First-principles data

GeY2Sb2Te7 in P3m1, -3% biaxial strain in the (0001) plane / HSE06@PBE / computed band gap 0.82 eV